DFT results

According to DFT-r2SCAN, Bi3Te5Tl2 [R-3m] has a D_calc of 7.85 g/cm³, an energy above the convex hull of competing phases of 58 meV per atom, an E_coh per atom of 2.51 eV per atom and a density of states at the Fermi level of 0.38 per eV per atom.
According to DFT-r2SCAN, BBe8Cl3F16 [P6/m] has a D_calc of 1.75 g/cm³, an energy above the convex hull of competing phases of 20 meV per atom and an E_coh per atom of 5.09 eV per atom.
At the DFT-r2SCAN level, BiLuO4 [P2/c] shows a D_calc of 9.81 g/cm³, an energy above the convex hull of competing phases of -19 meV per atom and an E_coh per atom of 5.18 eV per atom.
At the r²SCAN+rVV10 level, spinel CdSc2Se4 shows a D_calc of 4.86 g/cm³, an energy above the convex hull of competing phases of -3 meV per atom and an E_coh per atom of 4.56 eV per atom.
According to DFT-r2SCAN, O9V5 [P-1] has a D_calc of 4.42 g/cm³, an energy above the convex hull of competing phases of 101 meV per atom and an E_coh per atom of 6.06 eV per atom.
At the DFT-PBEsol level, Li2MgNi2 [R-3m] shows a D_calc of 4.08 g/cm³, an energy above the convex hull of competing phases of 168 meV per atom and a density of states at the Fermi level of 0.65 per eV per atom.
At the DFT-r2SCAN level, Be2C2Si [Pmm2] shows a D_calc of 2.84 g/cm³, an energy above the convex hull of competing phases of 33 meV per atom and an E_coh per atom of 5.76 eV per atom.
At the r²SCAN+rVV10 level, CaTe2Tl2 [P-3m1] shows a D_calc of 6.64 g/cm³, an energy above the convex hull of competing phases of 48 meV per atom and an E_coh per atom of 3.30 eV per atom.